| formula | symmetry | case | method | remark | result |
|---|---|---|---|---|---|
| Ti₃CrPt₁₂ | P4/mmm | neutral Pt vacancy (site 3 of 5), pure-element reservoirs, 32-atom supercell | r2SCAN | - | formation energy 2.05 eV |
| Sr₂RuCo₃Ge₄ | C222 | Ir at the Co position (site 2 of 3), 1 of 9 replaced | r2SCAN | - | density of states within about 0.4 eV of the Fermi level 0.506 states/eV per atom |
| HfNb₂P | Cmcm | Zr at the Hf position, 1 of 6 replaced | MS-PBEl | doubtful: it includes the strain energy of another functional's geometry | substitution energy -0.11 eV |
| TiMo₅PtAl | Pmm2 | - | PBEsol | - | bulk modulus 242 GPa |
| Zr₂MoGe₂ (100) | P4/mbm | t_film = 10.2 Å | r2SCAN | - | density of states within about 0.2 eV of the Fermi level 0.795 states/eV per atom |
| BaTa₂Se₂S₄ | Cm | - | PET-MAD-S 1.6 (machine-learned potential) | - | shear modulus (Hill average) 14.95 GPa; Young's modulus (Hill average) 39.75 GPa; highest zone-centre vibration of the computed cell 421.9 cm⁻¹; Poisson's ratio (Hill average) 0.330; longitudinal speed of sound in a polycrystal 3.365 km/s; transverse speed of sound in a polycrystal 1.695 km/s |
| ZrTiSe₂Te₂ | - | As at the Te position (site 4 of 4) in a sheet, 1 of 12 replaced | HISS | - | density of states within about 0.4 eV of the Fermi level 0.086 states/eV per atom |
| BaCuBSe₃ (100) | C2/m | t_film = 15.4 Å | rev-vdW-DF2 | doubtful: the cells may differ in a second way, such as a distortion that only some of them made, so their differences needn't come from the stated change | calculated band gap 0.42 eV |
| ScSbSe₂Te | Cm | nanosheet, 2-layer-thick film | r2SCAN+D3(BJ) | doubtful | ionization energy 4.04 eV |
| FrTe | Pbam | Se at the Te position, 1 of 16 replaced | PET-MAD-S 1.6 (machine-learned potential) | - | substitution energy -0.07 eV |
| La₃Pt₃P₂ (110) | Cmcm | t_film = 7.8 Å | HSE06 | - | calculated band gap 0.00 eV |
| Pb₂CdS₃ (100) | Imm2 | t_film = 4.2 Å | r2SCAN+rVV10 | - | calculated smallest direct gap 2.161 eV |
| PdNb2S6 | C2/m | W substituting for Nb, 1 in 6 | r2SCAN+D3(BJ) | - | substitution energy 1.80 eV |
| Cu₃AsS₄ | Pmn2₁ | Sb at the S position (site 2 of 3), 1 of 16 replaced | PBEsol | - | substitution energy 1.53 eV |
| Mg₃La₂Co₂ (100) | C2/m | t_film = 5.0 Å | BEEF-vdW | doubtful: it includes the strain energy of another functional's geometry | surface energy 0.73 J/m² |
| AgCu₃V₄O₁₂ | Im3̄ | neutral antisite Ag on the vanadium sublattice, 40-atom supercell | HSE06 | doubtful: a missing or small moment may come from starting with too little spin, or none | density of states within about 0.4 eV of the Fermi level 0.290 states/eV per atom |